DFT results

## 2H-tungsten disulphide
r²SCAN+D3(BJ) results
calculated VBM–CBM gap: 1.12 eV
experiment: band gap = 1.3 eV (single crystal, p-type)